First-principles data

According to r2SCAN on HSE06 geometries, arsenic substituting for nitrogen (AsN) in beta-N4Si3 (charge +1, spin 1/2, on the N site with 3 Si at a mean 1.73 Å, about C3h symmetry, nucleus: N with 3 Si at 1.71 to 1.74 Å, 3.01 Å from the atom with the most spin, mean of 6 alike) (remark: this charge is never the stable one) has a ¹⁴N quadrupole coupling constant e²qQ/h of -2.09 MHz and a net spin within the atom's Voronoi cell of 0.014 electrons.